Simulation summary

Calculations on V_Se^0 in Sc4AuSeS2 (space group P2/m, #10) (32-atom simulation cell, with respect to the elemental phases) with DFT (LDA) (remark: doubtful: it includes the strain energy of another functional's geometry) yield a formation enthalpy of 4.32 eV.
With DFT (PBEsol), we obtain for Fe_Ta^0 in TaFeB4 (space group P6/mmm, #191) (24-atom simulation cell, with respect to the elemental phases) a formation enthalpy of 2.91 eV.
Calculations on a neutral Ti-on-Sb antisite in Ti2TaSb (space group P42/mmc) (32-atom cell, from the pure elements) with r²SCAN+SOC (remark: doubtful: it includes the strain energy of another functional's geometry) yield a formation enthalpy of 1.00 eV.
With GAM, we obtain for a neutral Cu-on-Al antisite (site 2 of 3) in CuAl5 (space group P-6m2) (24-atom cell, Cu-rich) a formation enthalpy of -0.11 eV.
Calculations on Bi_Cu^0 in CuSnBi (space group F-43m, #216) (24-atom simulation cell, with respect to the elemental phases) with r²SCAN+rVV10 yield a formation enthalpy of 1.59 eV.
With hybrid DFT (HSE06), we obtain for V_Pd^0 (site 1 of 2) in Pd3NiS4 (space group P4_2/m, #84) (32-atom simulation cell, with respect to the elemental phases) (remark: doubtful: it includes the strain energy of another functional's geometry) a formation enthalpy of 3.73 eV.
With MACE-MPA-0 (machine-learned potential), we obtain for La_Y^0 in La3Y2Sn3 (space group P6_3/mcm, #193) (32-atom simulation cell, with respect to the elemental phases) a formation enthalpy of 0.15 eV.
With SevenNet-l3i5 (machine-learned potential), we obtain for V_Ti^0 in ZrTi3N (space group Pm-3m, #221) (40-atom simulation cell, with respect to the elemental phases) a formation enthalpy of 2.24 eV.
Calculations on a neutral Ga-on-In antisite (site 1 of 4) in In4GaBAs6 (space group P1) (36-atom cell, from the pure elements) with SG4 (remark: doubtful: it includes the strain energy of another functional's geometry) yield a formation enthalpy of -0.37 eV.
Calculations on Sb_Y^0 in YNi4Sb2 (space group P4_2/mnm, #136) (28-atom simulation cell, with respect to the elemental phases) with DFT (PBEsol) yield a formation enthalpy of 3.99 eV.
Calculations on a neutral Al-on-Zn antisite (next to 3 Al and 9 Zn) in Zn4Al3 (space group P63/m) (28-atom cell, Al-rich) with PET-MAD-S 1.6 (machine-learned potential) yield a formation enthalpy of 0.25 eV.
Calculations on V_C^0 (site 4 of 4) in AgC4NH3I (space group P-1, #2) (60-atom simulation cell, with respect to the elemental phases) with DFT (LDA) (remark: doubtful: it includes the strain energy of another functional's geometry) yield a formation enthalpy of 3.13 eV.
With PET-MAD-S 1.6 (machine-learned potential), we obtain for a neutral V vacancy in TaVMoRu (space group P4mm) (32-atom cell, from the pure elements) a formation enthalpy of 3.25 eV.
Calculations on a neutral Au vacancy in Au4In (space group C2/m) (30-atom cell, Au-rich) with DFT (PBEsol) yield a formation enthalpy of 0.39 eV.
With DFT (r2SCAN), we obtain for V_O^0 (3-fold site) in SiBi3O7 (space group P6_3, #173) (44-atom simulation cell, with respect to the elemental phases) a formation enthalpy of -0.43 eV.
Calculations on V_N^0 (next to 2 Hf, 1 Ti and 3 Zr) in HfZr4TiN6 (space group Pm, #6) (24-atom simulation cell, with respect to the elemental phases) with hybrid DFT (HSE06) (remark: doubtful: it includes the strain energy of another functional's geometry) yield a formation enthalpy of 3.18 eV.